| compound | system | functional | remark | isotropic ²⁹Si hyperfine coupling a [MHz] | axial ²⁹Si hyperfine coupling b (A∥ = a + 2b) [MHz] |
|---|---|---|---|---|---|
| Si (silicon) | Ga_Si–Ga_Si center, charge -1, spin 1/2, about D3d symmetry, nucleus: Si with 3 Si at 2.34 to 2.36 Å and 1 Ga at 2.38 Å, 2.38 Å from the atom with the most spin, mean of 6 alike | DD-PBE0 on HSE06 geometries | the isotropic part lacks core polarization | -4.79 | -2.88 |